When missing O atom near the interface of amorphous Al2O3 with amorphous InGaZn4O7 (2.6 Å into the amorphous InGaZn4O7 from interface 2, at a site bonded to 3 In) is calculated with TASK (remark: one site in one model; shallow levels aren't counted; a lower structure may be missing), the equilibrium charge state for E_F = E_VBM of a-InGaZn4O7 is 2 e and the thermodynamically stable charge state for E_F at the a-InGaZn4O7 CBM is 0.00 e.
We ran HISS on missing O atom near the interface of amorphous HfO2 with amorphous InGaZn4O7 (6.6 Å into the amorphous InGaZn4O7 from interface 2, at a site bonded to 1 Ga + 1 In + 2 Zn) (remark: one site in one model; shallow levels aren't counted; a lower structure may be missing) and found that its equilibrium charge state for E_F = E_VBM of a-InGaZn4O7 is 2 e and its thermodynamically stable charge state for E_F at the a-InGaZn4O7 CBM is 0.00 e.